Compound, Case, Functional, Remark, Result
"Br atom transfer from adsorbed TaBr4 to the Al-terminated Al3Ta(110) surface, leaving TaBr3*", -, harmonic transition-state theory on RPBE//rev-vdW-DF2, -, "log10 of the forward rate coefficient in s⁻¹ at 200 °C 9.7; log10 of the forward rate coefficient in s⁻¹ at 300 °C 10.2; log10 of the forward rate coefficient in s⁻¹ at 400 °C 10.6; log10 k_b (s⁻¹ per site, unit coverages) at 300 °C 7.2"
SiH2 on the TiN(111) surface passivated by a complete layer of NH where the next N layer would be, 1.08 intact molecules per nm², r2SCAN+rVV10, an idealized termination, "total Bader charge summed over the adsorbate atoms, net of nuclear charge 1.56 e; work function change upon adsorption 0.17 eV"